First-principles data

## orthorhombic W5Co (space group Cmmm, no. 65), at 7.5 GPa
WC results
DOS near EF (about ±0.2 eV): 0.900 states/eV per atom
electron spin polarization in an energy window around EF: -18.38 %
maximum spin magnetic moment on a single atom: 1.195 μ_B

## cubic monostrontium ruthenate (SrRuO3) (space group Pm-3m, no. 221), on the lattice of SrHfO3
GGA-PBE results
DOS near EF (about ±0.2 eV): 0.364 states/eV per atom
electron spin polarization in an energy window around EF: -25.44 %

## B2 nickel monoaluminide (space group Pm-3m, no. 221)
TPSS results
DOS near EF (about ±0.2 eV): 0.412 states/eV per atom
mean magnitude of the group velocity on the Fermi surface: 7.056 10⁵ m/s

## hexagonal dinickel silicide, at 15 GPa
LDA results
DOS near EF (about ±0.2 eV): 0.514 states/eV per atom

## monoclinic Nb2ZrTi2N5 (space group Cm, no. 8)
rev-vdW-DF2 results
DOS near EF (about ±0.2 eV): 0.401 states/eV per atom

## WTaSe2Te2 (space group P3m1), at 8 GPa
optB88-vdW results
DOS near EF (about ±0.2 eV): 0.523 states/eV per atom

## cubic Fe3Au (space group Pm-3m, no. 221)
LDA results
DOS near EF (about ±0.2 eV): 1.067 states/eV per atom
electron spin polarization in an energy window around EF: -30.42 %
VRH shear modulus G: 84.12 GPa
isotropic Young's modulus in the Voigt–Reuss–Hill (VRH) scheme: 216.4 GPa
elastic stiffness coefficient c11: 225.9 GPa
elastic stiffness coefficient c12: 140.5 GPa

## orthorhombic Mg3Cu5 (space group C222, no. 21), +2% uniaxial strain along [001]
GGA-PBE results
DOS near EF (about ±0.2 eV): 0.313 states/eV per atom

## cubic LiPtInGa (space group F-43m, no. 216)
LDA results
DOS near EF (about ±0.2 eV): 0.227 states/eV per atom
mean magnitude of the group velocity on the Fermi surface: 10.90 10⁵ m/s

## orthorhombic VNbO4 (space group Cmmm, no. 65)
GGA-PBE results
DOS near EF (about ±0.2 eV): 0.549 states/eV per atom
electron spin polarization in an energy window around EF: 82.39 %
maximum spin magnetic moment on a single atom: 1.222 μ_B

## tetragonal MoCSi (space group I4mm, no. 107), +3% biaxial strain in the (001) plane, other dimensions held
r²SCAN results
DOS near EF (about ±0.2 eV): 0.683 states/eV per atom
mean magnitude of the group velocity on the Fermi surface: 4.202 10⁵ m/s

## trigonal ScMn2Sb2 (space group P-3m1, no. 164), -2.4% biaxial strain in the (0001) plane
AM05 results
DOS near EF (about ±0.2 eV): 0.884 states/eV per atom
maximum spin magnetic moment on a single atom: 3.309 μ_B